| Compound | Symmetry | Functional | Result |
|---|---|---|---|
| tetragonal calcium gold silicide (CaAuSi) | P4/nmm | hybrid DFT (HSE06) | N(E) within ~0.2 eV of EF 0.424 states/eV per atom |
| cubic ordered ScAl0.5In0.5 | Fm-3m | AM05 | N(E) within ~0.2 eV of EF 0.501 states/eV per atom; average vF 2.778 10⁵ m/s; G_Hill 30.44 GPa; Young's modulus E in the Hill approximation 80.63 GPa; elastic stiffness constant C11 84.23 GPa; elastic stiffness constant C12 72.76 GPa |